Computed values

r²SCAN molecular dynamics run on (10-10) surface of GaN with one OH bonded to each surface Ga and one H bonded to each surface N, recoil ejection of OH from the surface, kick along the outward normal to the group OH as a whole, which has 1 O-Ga bond to the surface and whose O lies 0.48 Å below the highest atom, 0.99 nm² cell at 0 K, one trajectory after a recoil of 5.243 eV finished: OH kinetic energy perpendicular to the surface at 7.28 fs = 4.00 eV, OH kinetic energy perpendicular to the surface at 15.85 fs = 2.45 eV, OH kinetic energy perpendicular to the surface at 26.35 fs = 1.43 eV, OH kinetic energy perpendicular to the surface at 39.85 fs = 0.89 eV, OH kinetic energy perpendicular to the surface at 57.85 fs = 0.57 eV, OH kinetic energy perpendicular to the surface at 78.85 fs = 0.42 eV
ωB97M-V/C-PCM//B3LYP-D4 run on aqueous-phase Ga–O bond scission by HF + H₃O⁺ in the Ga₂O₃ model cluster GaF₂(H₂O)-OGa(OH)₂(H₂O), 3 further explicit waters, etchant at 1 mol/L, its parts already together, an alternative to the lowest path found, a path on which the metal first binds the new group (remark: this method missed its lab check; the metal has fewer neighbors than in many solids, so may react far more easily than its film; the metal may hold too few waters; ωB97M-V's barriers on metals are below measured ones; forms with a further bridge, which can be much lower, were left out) finished: Δ‡G at 25 °C (greatest increase from the reactants or any preceding local minimum) = 50.7 kJ/mol
transition-state theory on HSE06-D3(BJ)//r²SCAN+rVV10 with a ωB97M-V cluster correction run on amorphous SiO₂ surface bearing 4.1 OH per square nanometer, etch step (*O)3SiF + CF2(g) → (*O)2SiF-CF2-*O (CF2 inserting into the Si-O back bond), at a site with one Si that starts bonded to F at 1.58, O at 1.60, O at 1.61 and O at 1.63 Å, whose 1.60 Å bond breaks, 1.45 nm² cell (remark: r2SCAN+rVV10 missed its lab check on barriers; one patch of a glass that a learned potential made; one site of one small amorphous model; the reference surface relaxed to a lower form; the surface is metastable, as it has a lower form) finished: log10 of the elementary-step rate per free surface site in s⁻¹ from the gas at p = 1 Torr and T = 25 °C = -11.9, log10 of the elementary-step rate per free surface site in s⁻¹ from the gas at p = 1 Torr and T = 250 °C = -6.5, log10 of the elementary-step rate per free surface site in s⁻¹ from the gas at p = 1 Torr and T = 600 °C = -3.5, log10 of the rate constant in s⁻¹ for reaction from the adsorbed state at 25 °C = -2.7
r2SCAN run on monoclinic β-Ga₂O₃ (C2/m) with 8.33% of the Ga atoms replaced by V (3.2×10²¹ cm⁻³), periodic array of neutral dopants, site beside 6 O, at the undoped r2SCAN lattice, no spin-orbit coupling (remark: not checked against measurements; one dopant per cell can't show mixed charge states) finished: number of free carriers each dopant contributes to the host bands = 0.00
LAK ΔSCF on r²SCAN geometries run on metal-insulator-metal stack of monoclinic (010) HfO₂ with (001) TiN electrodes and an additional oxygen dose of 7.5 × 10¹⁴ atoms/cm², Ti atom (bonded to 4 N at 1.93 to 2.19 Å and 1 C at 2.08 Å; bonded to the added C; 0.3 Å into the electrode from the electrode's outer plane) at C on O's site (1.0 Å outside the electrode's outer plane) in a stack (remark: atoms' shifts narrowly missed their lab check; one small model of the interface; includes a wider rearrangement of the stack; atoms move off their sites) finished: XPS binding-energy shift of Ti 2p from the same atom's defect-free value = -0.45 eV
LAK on r²SCAN geometries run on amorphous In-Zn oxide (In:Zn = 1:5), O atom (bonded to 1 In and 3 Zn at 2.00 to 2.08 Å), defect-free, quenched sample 6 (remark: such values missed their lab check; a learned potential made the glass) finished: C_Q(¹⁷O) = -2.25 MHz
LDA run on (La, P)-codoped t-Hf₀.₅Zr₀.₅O₂ (P42/nmc) with dopants on 9.38% and 9.38% of cation sites, respectively, stress-free, one quasi-random Hf13Zr13La3P3O64 cell (remark: not checked against measurements; the tetragonal cell is distorted, and is tetragonal only on average) finished: ⟨ε_∞⟩ = 5.06
r²SCAN+rVV10//rev-vdW-DF2 run on MoO(acac)2(OH) adsorbed on Mo(111), acac: acetylacetonate (remark: the same calculation in rev-vdW-DF2 missed its lab check; close to its periodic image, so may depend on the cell's size) finished: formation energy referenced to solid Mo and gas-phase CH₄, H₂O and H₂ = 2.83 eV
PBEsol (partly with r²SCAN force constants) + T-matrix and Boltzmann transport run on alpha-Ga₂O₃ (R-3c), copper substituting for gallium, neutral, 2 unpaired electrons, 1e20 defects/cm³ (remark: the same calculation in r2SCAN missed its lab check; leaves out scattering by the defect's spin or reorientation) finished: phonon thermal conductivity normal to the c-axis at 300 K = 14.8 W/mK, lattice contribution to the thermal conductivity in the c direction at 300 K = 15.4 W/mK
RPBE//rev-vdW-DF2 run on reaction SiH4* → SiH3* + H* on Si-terminated MnP-type RhSi(011) (axes b < a < c) precovered with 4.4 PF3 per nm², 1.58 nm² cell (remark: not checked against measurements; an adsorbed state may be short-lived; it may split as it lands) finished: ΔE_rxn (species adsorbed separately) = 0.28 eV
HSE06 on r²SCAN+rVV10 geometries run on zinc blende GaN co-doped with 16.7% Li and 16.7% Nb on the cation sites, stress-free, one quasi-random Ga32Li8Nb8N48 cell (remark: not checked against measurements) finished: valence band edge relative to the wurtzite VBM, with levels aligned at the anions = -0.49 eV, conduction band minimum relative to that of the wurtzite phase, anion-aligned = 0.24 eV
PBEsol ΔSCF on r²SCAN+rVV10 geometries run on clean wurtzite ZnO(10-10), surface Zn atom (bonded to 3 O, and to 2 O of the adsorbate; level with the adsorbate-free surface's top heavy atom) beside reacted acetylacetone (enol) (split into C5H7O2 (on Zn) and H (on O)), coverage 0.75 per nm² (remark: other products may be lower) finished: ΔE_B(Zn 2p3/2) relative to the substrate line = 0.33 eV
r2SCAN run on TiN(001)/a-SiO₂/TiN(001) (+1.7 O/nm²), added O atom (bonded to 5 Ti at 2.12 to 2.29 Å; in the electrode's outer plane) at O on N's site (in the electrode's outer plane) in a stack (remark: one small model of the interface) finished: ground-state net Bader charge on the oxygen atom = -1.40 e
rev-vdW-DF2 run on the reaction CH3N(CH3)CHCH* → N(CH3)2* + C2H2* on Al-terminated NiAl(100) finished: TS C···N distance (bond cleavage) = 2.62 Å, ν_imag of the transition state (magnitude, slab frozen) = 148 cm-1, net charge on the adsorbate at the saddle point (Bader partitioning) = -2.45 e, zero-point energy correction to the forward activation energy = -0.13 eV
optB88-vdW on rev-vdW-DF2 geometries run on clean rutile TiO₂(110), ordered monolayer of the alcohol C12H26O (R-OH → RO* + H*, R = dodecyl, H* on a surface anion), 5.23 molecules per nm², 2 per cell (remark: this kind of calculation missed its lab check; sensitive to the slab's thickness; such changes were mostly too negative; not every molecule is bonded to the surface; protons moved, so the layer isn't quite the equation's product) finished: vacuum level shift ΔE_vac on coating, excluding band bending = -1.67 eV
ωB97M-V/SMD//B3LYP-D4 run on second transition state in the aqueous cleavage of the Ge-Ge bond of GeH(OH)2-GeH3 (a cluster model of germanium) by water (helped by NH3), 3 further explicit waters, etchant at 1 mol/L, associative path; at this point: Ge-Ge breaks finished: Ge–Ge(leaving group) Wiberg bond index = 0.17, net atomic charge of the germanium centre from intrinsic atomic orbitals = 1.44 e, IAO atomic charge on the departing Ge atom = -0.38 e
PBEsol run on rocksalt SrO with 8 Sr replaced by Ba in a supercell of 16 formula units, one quasi-random cell, stress-free, space group P1, pseudocubic axes a ≤ b ≤ c, single domain at 0 K and fixed strain (remark: not checked against measurements) finished: a-axis large-signal dielectric constant κ for a ±1 MV/cm field swing = 62.9, polarization change ΔP along a under 1 MV/cm applied in the dielectrically stiffer sense = 5.26 μC/cm2, stored energy density ∫E dP from 0 to 1 MV/cm along a, in the stiffer sense = 2.36 J/cm³, P_ind at 1 MV/cm along the more polarizable of +a and −a = 5.70 μC/cm2, energy storage density (ESD) at 1 MV/cm in the softer of the ±a directions = 2.63 J/cm³
HSE06 run on defect complex of N_O and H near the interface of amorphous Al₂O₃ on amorphous In₃GaZn₂O₈, 0.1 Å into the amorphous In3GaZn2O8 from interface 1 (remark: one site in one model; the passivant doesn't stay bonded at the defect; its depth differs with its charge) finished: net spin moment, q = +6 = 0.00 μB
detailed balance with unit sticking on RPBE//rev-vdW-DF2 run on Al(CH3CH(CH2)CH3)Cl2 adsorbed on Al/Ru-terminated RuAl(110) (remark: the same calculation in rev-vdW-DF2 missed its lab check on binding energies) finished: log10 of the desorption rate constant in s⁻¹ at 200 °C = 8.5, log10 of the desorption rate constant in s⁻¹ at 300 °C = 10.2, log10 of the desorption rate constant in s⁻¹ at 400 °C = 11.4
HSE06+rVV10 on r²SCAN+rVV10 geometries run on Sc single atom on free-standing 1L h-BN with a four-atom vacancy cluster (one N plus three neighbours) whose 6 rim atoms are substituted by O, where it lands, in a periodic sheet of 68 atoms finished: energy of the highest occupied state referenced to the atom-side vacuum level = -2.92 eV, lowest unoccupied molecular orbital (LUMO) energy with respect to the vacuum on the atom's side of the sheet = -1.43 eV
PBEsol run on perovskite (BaZrO₃)_8 containing 1 Ba-site Na and 1 O-site F, lowest arrangement found, stress-free, space group Amm2, pseudocubic axes a ≤ b ≤ c (remark: not checked against measurements; its symmetry isn't settled) finished: lattice parameter a = 4.164 Å, unit-cell dimension b = 4.164 Å, c = 4.182 Å, V per formula unit = 72.51 Å^3, average bond angle at the anions bridging octahedra = 170.1 degrees
transition-state theory on r²SCAN+rVV10 run on single Ti adatom at a close-packed step of W(110) (remark: this method missed its lab check on barriers; the slab's magnetism may be an artefact; the prefactor is assumed, and may be tenfold off) finished: k_ex,down per path (T = 25 °C) = 2e-19 s⁻¹, k_ex,down per path (T = 100 °C) = 3.8e-13 s⁻¹, k_ex,down per path (T = 250 °C) = 5.3e-06 s⁻¹, k_ex,down per path (T = 400 °C) = 0.049 s⁻¹
HSE06 on r²SCAN geometries run on amorphous Ga-Zn mixed oxide with a molar Ga-to-Zn ratio of 1:5, O atom (bonded to 4 Zn; 2.92 Å from the defect) at interstitial H (charge -1; as H on metal; nearest metals Zn at 1.7 Å, Zn at 2.0 Å, Zn at 2.4 Å, Zn at 2.5 Å and Zn at 2.9 Å) (remark: such values missed their lab check; a learned potential made the glass; usually not the lowest form at this charge; the sign means little, as η is near 1) finished: C_Q(¹⁷O) = -2.40 MHz
r²SCAN+rVV10 run on glassy ZrSiO₄, one Ne atom, at one cell's lowest site, centred 2.48 Å from the nearest atom of the undisturbed glass, closest contact Ne to O 2.60 Å (remark: not checked against measurements; a learned potential made the glass) finished: solution energy (relative to the free gas, negative if bound) = -0.03 eV, vibrational zero-point contribution to the solution energy E_sol = 0.02 eV
a collision-limit estimate on CCSD(T)//PBE0-D3(BJ) run on the gas-phase reaction RhI3 → RhI2 + I (remark: not checked against measurements; a ground state's spin is unsure; a large T1 diagnostic; the program warned about an electronic state) finished: upper bound on log10(k∞/s⁻¹) at 200 °C = -4.2, upper bound on log10(k∞/s⁻¹) at 300 °C = -0.6, upper bound on log10(k∞/s⁻¹) at 400 °C = 1.9
r²SCAN+rVV10 run on bare Ir(111), band of the rock of CH3 bonded to N (the highest in wavenumber of 3 such; one mode per cell) at the reacting site before the step SiMe3* → SiMe2* + Me* (earlier: SiMe3(NMe2) dissociates at its bond to NMe2), 1.0 nm² cell (remark: such values missed their lab check in r2SCAN+rVV10) finished: vibrational frequency in the harmonic approximation = 1192 cm-1, harmonic wavenumber after deuteration (H → D) = 1050 cm-1
r²SCAN+rVV10 run on amorphous GeSe2, one Cl2 molecule, at one cell's lowest site, centred 2.97 Å from the nearest atom of the undisturbed glass, closest contact Cl to Se 2.90 Å (remark: not checked against measurements; a learned potential made the glass; for the intact gas, which may also react with the glass) finished: solution energy (relative to the free gas, negative if bound) = -0.32 eV, vibrational zero-point contribution to the solution energy E_sol = 0.02 eV
r²SCAN+rVV10 run on bare, unpassivated (0001) surface of the α polymorph of Al₂O₃, P atom (bonded to 3 Cl, and to Al of the surface) of intact adsorbed PCl3, coverage 0.73 per nm² (remark: at best metastable, as a reacted form is lower) finished: minimum P–Cl bond length = 2.01 Å, maximum P–Cl bond length = 2.02 Å, adsorbate–substrate bond distance d(P–Al) = 2.50 Å, height above the topmost non-hydrogen atom of the adsorbate-free surface = 2.7 Å
r²SCAN+rVV10 run on wz-ZnO with Sn and compensating vacancies on 2.08% and 2.08% of the cation lattice sites, respectively, stress-free, one quasi-random Zn46SnO48 cell (remark: this method missed its lab check) finished: ε_xx^∞ (x ⊥ c) = 4.43, ε∞ (E ∥ c) = 4.47
r2SCAN run on amorphous phase of In-Ga-Zn-O with 2:1:1 cation stoichiometry, In atom (bonded to 6 O; 3.76 Å from the defect) at interstitial H (charge -1; as a hydroxyl; nearest metals Ga at 2.2 Å, Zn at 2.3 Å, In at 2.4 Å, In at 3.0 Å and In at 3.0 Å) (remark: not checked against measurements; a learned potential made the glass; it may ionize in a larger cell; metals trap two of the electrons, and in HSE06 such forms are almost never as stable as charge +1; without the cell's charged background, about 0.2 eV higher per unit of positive charge; with the core hole its sign may differ) finished: In 1s binding energy shift in the initial-state approximation, relative to the In mean in the pristine film = -0.22 eV, In 1s binding energy shift without final-state effects, relative to the same atom in the absence of the defect = 0.05 eV
r²SCAN with HSE06 band edges run on luzonite Ga3AlAs4 (P-43m), Sr on Ga's site, an ordered alloy, in the growth that favours it most, with chemical potentials relative to the elements of -2.57 eV for Sr and -0.8 eV for Ga (remark: not converged with the cell's size; the defect may not keep this charge in a larger cell; not checked against measurements) finished: E_f(q = +2, E_F = E_VBM) = 3.73 eV, E_f(q = +1, E_F = E_VBM) = 3.20 eV
HISS run on N(Ga)2(Al) dangling-bond defect near the interfaces of Si₃N₄ with the polar faces of Al₀.₂₅Ga₀.₇₅N, 1.0 Å into the Al0.25Ga0.75N from interface 2, the N face, (000-1), of Al0.25Ga0.75N against Si3N4, total charge 0, reaction: N-H → bare N + H on a nearby anion (remark: one path at one site in one model; the bonds that change differ from those named; not checked against measurements) finished: activation barrier in the forward direction = 0.86 eV, reverse reaction barrier = 1.25 eV, total-energy change from initial to final state = -0.39 eV